| Formula | Symmetry | Functional | ΔH_f [eV/atom] |
|---|---|---|---|
| HfZrN2 | R-3m | r2SCAN meta-GGA | -1.97 |